Computed values

## Ga4AlP2Sb3 (R3m, #160), substitutional Zn impurity at the Ga site (ZnGa) (site 3 of 4), on 1 of 16 sublattice sites
r²SCAN results
substitution energy: 0.14 eV

## AgSn4Sb5 (I4/mmm, #139), neutral Sb-site vacancy (VSb) (next to 4 Ag and 2 Sn), 50-atom simulation cell, with respect to the elemental phases
r²SCAN-L results
remark: doubtful: it includes the strain energy of another functional's geometry
defect formation energy: 0.07 eV

## Ga3As2Sb (P31m)
PET-MAD-S 1.6 (machine-learned potential) results
volume: 24.8 Å³/atom

## Ba4Ag2N, (010)-oriented film, ~12 Å thick, indexed on the ordered crystal's axes, outermost Ba replaced by Ca
HISS results
density of states within about 0.2 eV of the Fermi level: 0.689 states/eV per atom

## Pt4AgZn5 (P4/mmm, #123)
r²SCAN results
lattice constant a: 2.856 Å
lattice constant c: 17.73 Å

## B7N5P2 (R3m, #160), substitutional Si impurity at the B site (SiB) (site 5 of 7), 14.3% Si doping
HSE06 results
density of states within about 0.4 eV of the Fermi level: 0.065 states/eV per atom

## YScAg4 (Cmmm, #65), neutral antisite Sc on the Ag sublattice (ScAg) (next to 5 Ag, 3 Sc and 2 Y), supercell size: 36 atoms
r²SCAN results
density of states within about 0.4 eV of the Fermi level: 0.500 states/eV per atom

## MnFe2PtNi2 (Pmmm, #47), neutral antisite Ni on the Mn sublattice (NiMn), 36-atom simulation cell, with respect to the elemental phases
PET-OMat-S (machine-learned potential) results
defect formation energy: -0.27 eV

## Hf5ZrC3N3 (P3m1, #156), substitutional Ti impurity at the Hf site (TiHf) (site 3 of 5), on 1 of 15 sublattice sites
r²SCAN results
density of states within about 0.4 eV of the Fermi level: 0.213 states/eV per atom

## Sm2SbO2 (I4/mmm)
PBEsol results
energy of formation: -2.49 eV/atom

## Ni2AuCu8 (C2/m, #12)
r²SCAN+rVV10 results
remark: doubtful: it includes the strain energy of another functional's geometry
energy of formation: 0.02 eV/atom

## InAl4P2As3 (Cm, #8)
PBEsol results
hole mass (harmonic mean over directions): 0.262 m_e

## PdRu6 (C2/m)
HSE06 results
density of states within about 0.4 eV of the Fermi level: 0.866 states/eV per atom

## CaTaAs2 (R-3m, #166), substitutional Si impurity at the As site (SiAs), on 1 of 14 sublattice sites
r²SCAN results
substitution energy: 1.37 eV

## ZrAg2In (P4mm, #99), (110) face, 6.8 Å thick film
MS-PBEl results
theoretical band gap: 0.00 eV

## Co5Ga4Ge (P4/mmm, #123)
MACE-MPA-0 (machine-learned potential) results
volume: 11.9 Å³/atom

## Zr6RuBi2 (P31m, #157), neutral Bi-site vacancy (VBi), supercell size: 27 atoms
HSE06 results
density of states within about 0.4 eV of the Fermi level: 0.728 states/eV per atom

## Cs3IrF6 (C2/m, #12), (010) face, 9.6 Å thick film
HSEsol+SOC results
theoretical band gap: 2.91 eV

## Ga3Al4P6As (Cm, #8)
r²SCAN results
lattice constant a: 16.94 Å
lattice constant b: 3.887 Å
lattice constant c: 9.517 Å

## Y4SnC2Bi (P-6m2, #187), (11-20) face, 3.6 Å thick film
MACE-MPA-0 (machine-learned potential) results
surface energy: 0.83 J/m2

## Mg2Au4CuSn (R-3m), neutral Mg vacancy, 32-atom cell
PBEsol results
density of states within about 0.4 eV of the Fermi level: 0.301 states/eV per atom

## YRh4Ga2Al (R-3m, #166), neutral antisite Rh on the Ga sublattice (RhGa), supercell size: 32 atoms
r²SCAN results
density of states within about 0.4 eV of the Fermi level: 0.353 states/eV per atom

## Y6SbTe3S2 (C2/m, #12), (010) face, 12.3 Å thick film
r²SCAN results
surface energy: 0.96 J/m2

## Ag5In (R32, #155)
r²SCAN results
density of states within about 0.4 eV of the Fermi level: 0.271 states/eV per atom

## rhombohedral InSe, substitutional Be impurity at the Se site (BeSe) (site 1 of 2), on 1 of 14 sublattice sites
HLE16 results
net spin moment of the cell: 2 μB
largest spin moment on one atom: 0.385 μB

## Sc4As2PS (Imma, #74)
PBEsol results
volume: 18.7 Å³/atom

## HfSnS2 (R-3m, #166), (10-10) face, 10.0 Å thick film
HSE06 results
remark: doubtful: it includes the strain energy of another functional's geometry
surface energy: 0.88 J/m2

## 1T-TiSe2, substitutional Lu impurity at the Ti site (LuTi), 11.1% Lu doping
rMS-RPBEl results
density of states within about 0.4 eV of the Fermi level: 0.202 states/eV per atom

## Y3Ir2AgIn3 (P-62m), (10-10) surface, 6.6 Å film
optB88-vdW results
work function: 2.98 eV

## Mg2PtGaO6 (R3), neutral Pt vacancy, 40-atom cell
optB88-vdW results
density of states within about 0.4 eV of the Fermi level: 0.471 states/eV per atom

## RhSn4 (Ccce, #68)
r²SCAN+SOC results
density of states within about 0.2 eV of the Fermi level: 0.338 states/eV per atom

## In5GaSb6 (P1, #1), substitutional Sn impurity at the In site (SnIn) (site 2 of 3), on 1 of 15 sublattice sites
optB88-vdW results
remark: doubtful: it includes the strain energy of another functional's geometry
substitution energy: 0.53 eV